First-principles data

Task: estimate the r2SCAN+rVV10 result for wurtzite AlN co-doped with Mg (16.7% of cation sites) and Si (16.7% of cation sites) ((0001) film, -1% biaxial strain, Al32Mg8Si8N48 SQS cell, homogeneous polarization switching via the h-BN-like structure) (remark: this method missed its lab check; real films switch at far lower fields).
Answer: intrinsic coercive field from the path's steepest slope (forward) 42.7 MV/cm and intrinsic coercive field from the path's steepest slope (backward) 43.0 MV/cm

Task: estimate the LDA result for V- and N-doped o-ZrO2 (Pca2₁), V on 6.25% of cation sites and N on 3.12% of anion sites (all stresses relaxed to zero, one SQS model Zr30V2O62N2, homogeneous (not domain-wall) switching with polar and spacer layers swapped) (remark: the same calculation in r2SCAN+rVV10 missed its lab check; real films switch at far lower fields).
Answer: intrinsic coercive field from the path's steepest slope (forward) 8.5 MV/cm and intrinsic coercive field from the path's steepest slope (backward) 5.2 MV/cm

Task: estimate the r²SCAN result for polar orthorhombic (Pca21) HfO2 with Si on 6.25% of the cation sites and Ti on 6.25% of the cation sites (zero stress, single Hf28Si2Ti2O64 SQS, homogeneous polarization switching via the tetragonal phase) (remark: the same calculation in r2SCAN+rVV10 missed its lab check; the polar phase is strongly distorted; the tetragonal structure is distorted; real films switch at far lower fields).
Answer: intrinsic coercive field from the path's steepest slope (forward) 16.9 MV/cm and intrinsic coercive field from the path's steepest slope (backward) 16.0 MV/cm

Q: What does r²SCAN give for polar orthorhombic (Pca21) ZrO2 with C on 1.56% of the anion sites and compensating vacancies on 1.56% of the O sites (stress-free, Zr32CO62 cell, uniform polarization reversal through the tetragonal structure) (remark: the same calculation in r2SCAN+rVV10 missed its lab check; real films switch at far lower fields)?
A: The intrinsic coercive field from the path's steepest slope (forward) is 5.9 MV/cm and the intrinsic coercive field from the path's steepest slope (backward) is 5.9 MV/cm.

Q: What does r2SCAN+rVV10 give for wurtzite ZnO co-doped with Li (25% of cation sites) and In (25% of cation sites) (zero stress, single Zn24Li12In12O48 SQS, homogeneous polarization switching via the nonpolar h-BN-like phase) (remark: this method missed its lab check; real films switch at far lower fields)?
A: The intrinsic coercive field from the path's steepest slope (forward) is 5.7 MV/cm and the intrinsic coercive field from the path's steepest slope (backward) is 6.5 MV/cm.

Task: estimate the LDA result for wurtzite Zn0.67Mg0.33O with S on 2.08% of the anion sites (stress-free, one quasi-random Zn32Mg16O47S cell, uniform polarization reversal through the layered hexagonal structure) (remark: the same calculation in r2SCAN+rVV10 missed its lab check; real films switch at far lower fields).
Answer: intrinsic coercive field from the path's steepest slope (forward) 13.2 MV/cm and intrinsic coercive field from the path's steepest slope (backward) 12.0 MV/cm

Task: estimate the r²SCAN result for polar orthorhombic Hf0.75Zr0.25O2 (space group 29) with cation-site Ca at 3.12% and compensating O vacancies on 1.56% of the O sublattice (zero stress, single Hf23Zr8CaO63 SQS, homogeneous polarization switching via the tetragonal phase) (remark: the same calculation in r2SCAN+rVV10 missed its lab check; real films switch at far lower fields).
Answer: intrinsic coercive field from the path's steepest slope (forward) 12.6 MV/cm and intrinsic coercive field from the path's steepest slope (backward) 11.0 MV/cm

Q: What does r²SCAN give for wurtzite AlN with Mg on 8.33% of the cation sites and Si on 8.33% of the cation sites ((0001) film at -1% biaxial strain, one quasi-random Al40Mg4Si4N48 cell, uniform polarization reversal through the layered hexagonal structure) (remark: the same calculation in r2SCAN+rVV10 missed its lab check; real films switch at far lower fields)?
A: The intrinsic coercive field from the path's steepest slope (forward) is 42.7 MV/cm and the intrinsic coercive field from the path's steepest slope (backward) is 42.5 MV/cm.

Task: estimate the LDA result for polar orthorhombic Hf0.5Zr0.5O2 (space group 29) with cation-site Pr at 6.25% and compensating O vacancies on 1.56% of the O sublattice (stress-free, single Hf15Zr15Pr2O63 special quasirandom structure, collective polarization reversal through the Pbcm intermediate with oxygen crossing the cation planes) (remark: the same calculation in r2SCAN+rVV10 missed its lab check; real films switch at far lower fields).
Answer: intrinsic coercive field from the path's steepest slope (forward) 17.6 MV/cm and intrinsic coercive field from the path's steepest slope (backward) 16.7 MV/cm

Q: What does r2SCAN+rVV10 give for polar orthorhombic (Pca21) Hf0.5Zr0.5O2 with Sr on 3.12% of the cation sites and W on 3.12% of the cation sites (zero stress, single Hf15Zr15SrWO64 SQS, homogeneous polarization switching via the tetragonal phase) (remark: this method missed its lab check; probably an upper bound; real films switch at far lower fields)?
A: The intrinsic coercive field from the path's steepest slope (forward) is 10.2 MV/cm and the intrinsic coercive field from the path's steepest slope (backward) is 10.4 MV/cm.

Q: What does LDA give for polar orthorhombic Hf0.5Zr0.5O2 (Pca2₁) with N on 3.12% of anion sites, charge-compensated by vacancies on 1.56% of O sites (ε = -2% (biaxial), (111) film, Hf16Zr16O61N2 SQS supercell, uniform P reversal, oxygen moving across the cation planes via a Pbcm structure) (remark: the same calculation in r2SCAN+rVV10 missed its lab check; real films switch at far lower fields)?
A: The intrinsic coercive field from the path's steepest slope (forward) is 18.7 MV/cm and the intrinsic coercive field from the path's steepest slope (backward) is 19.1 MV/cm.

Q: What does PBEsol give for polar orthorhombic (Pca21) Hf0.5Zr0.5O2 with Ga on 3.12% of the cation sites and P on 3.12% of the cation sites (stress-free, single Hf15Zr15GaPO64 special quasirandom structure, collective polarization reversal through the Pbcm intermediate with oxygen crossing the cation planes) (remark: the same calculation in r2SCAN+rVV10 missed its lab check; real films switch at far lower fields)?
A: The intrinsic coercive field from the path's steepest slope (forward) is 31.7 MV/cm and the intrinsic coercive field from the path's steepest slope (backward) is 32.2 MV/cm.

Q: What does r2SCAN+rVV10 give for polar orthorhombic ZrO2 (space group 29) with cation-site La at 6.25% and compensating O vacancies on 1.56% of the O sublattice (ε = -3% (biaxial), (001) film, Zr30La2O63 SQS supercell, uniform P reversal, oxygen moving across the cation planes via a Pbcm structure) (remark: this method missed its lab check; real films switch at far lower fields)?
A: The intrinsic coercive field from the path's steepest slope (forward) is 16.5 MV/cm and the intrinsic coercive field from the path's steepest slope (backward) is 17.3 MV/cm.

Q: What does PBEsol give for polar orthorhombic Hf0.75Zr0.25O2 (space group 29) with cation-site Ca at 6.25% and compensating O vacancies on 3.12% of the O sublattice (stress-free, single Hf23Zr7Ca2O62 special quasirandom structure, collective polarization reversal through the Pbcm intermediate with oxygen crossing the cation planes) (remark: the same calculation in r2SCAN+rVV10 missed its lab check; real films switch at far lower fields)?
A: The intrinsic coercive field from the path's steepest slope (forward) is 18.8 MV/cm and the intrinsic coercive field from the path's steepest slope (backward) is 18.8 MV/cm.

Q: What does r²SCAN give for polar orthorhombic (Pca21) ZrO2 with Ca on 3.12% of the cation sites and W on 3.12% of the cation sites (zero stress, single Zr30CaWO64 SQS, homogeneous polarization switching via the tetragonal phase) (remark: the same calculation in r2SCAN+rVV10 missed its lab check; real films switch at far lower fields)?
A: The intrinsic coercive field from the path's steepest slope (forward) is 8.6 MV/cm and the intrinsic coercive field from the path's steepest slope (backward) is 6.6 MV/cm.

Task: estimate the LDA result for wurtzite AlN with Mg on 25% of the cation sites and Ge on 25% of the cation sites (stress-free, one quasi-random Al24Mg12Ge12N48 cell, uniform polarization reversal through the layered hexagonal structure) (remark: the same calculation in r2SCAN+rVV10 missed its lab check; real films switch at far lower fields).
Answer: intrinsic coercive field from the path's steepest slope (forward) 30.4 MV/cm and intrinsic coercive field from the path's steepest slope (backward) 27.8 MV/cm

Q: What does LDA give for polar orthorhombic Hf0.5Zr0.5O2 (space group 29) with cation-site Er at 6.25% and compensating O vacancies on 1.56% of the O sublattice (ε = -2% (biaxial), (001) film, Hf15Zr15Er2O63 SQS supercell, uniform P reversal, oxygen moving across the cation planes via a Pbcm structure) (remark: the same calculation in r2SCAN+rVV10 missed its lab check; real films switch at far lower fields)?
A: The intrinsic coercive field from the path's steepest slope (forward) is 19.9 MV/cm and the intrinsic coercive field from the path's steepest slope (backward) is 18.5 MV/cm.

Q: What does LDA give for Hf0.5Zr0.5O2 in the polar orthorhombic Pca2_1 structure with Sr replacing 3.12% of the cations and O vacancies on 1.56% (compensating) and 1.56% (uncompensated) of the O sites (zero stress, single Zr16Hf15SrO62 SQS, homogeneous polarization switching via the tetragonal phase) (remark: the same calculation in r2SCAN+rVV10 missed its lab check; real films switch at far lower fields)?
A: The intrinsic coercive field from the path's steepest slope (forward) is 8.6 MV/cm and the intrinsic coercive field from the path's steepest slope (backward) is 7.4 MV/cm.

Task: estimate the PBEsol result for wurtzite-type Al0.75Sc0.25N containing Zr at 6.25% of cation sites and charge-balancing cation vacancies at 2.08% of cation sites ((0001) film, 0% biaxial strain, Al32Sc12Zr3N48 SQS cell, homogeneous polarization switching via the h-BN-like structure) (remark: the same calculation in r2SCAN+rVV10 missed its lab check; real films switch at far lower fields).
Answer: intrinsic coercive field from the path's steepest slope (forward) 17.0 MV/cm and intrinsic coercive field from the path's steepest slope (backward) 16.5 MV/cm

Task: estimate the LDA result for polar orthorhombic (Pca21) HfO2 with Al on 6.25% of the cation sites and W on 3.12% of the cation sites (zero stress, single Hf29Al2WO64 SQS, homogeneous polarization switching via the tetragonal phase) (remark: the same calculation in r2SCAN+rVV10 missed its lab check; the tetragonal structure is distorted; real films switch at far lower fields).
Answer: intrinsic coercive field from the path's steepest slope (forward) 10.4 MV/cm and intrinsic coercive field from the path's steepest slope (backward) 13.4 MV/cm

Q: What does r2SCAN+rVV10 give for polar orthorhombic (Pca21) ZrO2 with Ca on 3.12% of the cation sites and Nb on 6.25% of the cation sites (stress-free, one quasi-random Zr29Nb2CaO64 cell, uniform polarization reversal with oxygen crossing the cation planes, through Pbcm) (remark: this method missed its lab check; real films switch at far lower fields)?
A: The intrinsic coercive field from the path's steepest slope (forward) is 13.9 MV/cm and the intrinsic coercive field from the path's steepest slope (backward) is 14.1 MV/cm.

Q: What does r²SCAN give for wurtzite GaN doped with 16.7% In on the cation sites ((0001) film, +3% biaxial strain, Ga40In8N48 SQS cell, homogeneous polarization switching via the h-BN-like structure) (remark: the same calculation in r2SCAN+rVV10 missed its lab check; real films switch at far lower fields)?
A: The intrinsic coercive field from the path's steepest slope (forward) is 33.5 MV/cm and the intrinsic coercive field from the path's steepest slope (backward) is 33.4 MV/cm.

Q: What does LDA give for wz-GaN alloyed with As at an anion fraction of 4.17% (free of stress, Ga48N46As2 per cell, coherent 180° polarization switching through the hexagonal layered form) (remark: the same calculation in r2SCAN+rVV10 missed its lab check; real films switch at far lower fields)?
A: The intrinsic coercive field from the path's steepest slope (forward) is 38.8 MV/cm and the intrinsic coercive field from the path's steepest slope (backward) is 38.9 MV/cm.

Q: What does r2SCAN+rVV10 give for polar orthorhombic Hf0.5Zr0.5O2 (space group 29) with cation-site Sc at 12.5% and compensating O vacancies on 3.12% of the O sublattice (uniform switching through the tetragonal structure, (111) film, ε_biax = +2%, one quasirandom Hf14Zr14Sc4O62 cell) (remark: this method missed its lab check; the polar phase is strongly distorted; real films switch at far lower fields)?
A: The intrinsic coercive field from the path's steepest slope (forward) is 3.3 MV/cm and the intrinsic coercive field from the path's steepest slope (backward) is 3.1 MV/cm.